Calculations on SiC in P63/mmc, hexagonal with hybrid DFT (HSE06) (remark: doubtful: it includes the strain energy of another functional's geometry) yield a relative energy vs. the P63mc polymorph of 837.6 meV atom⁻¹.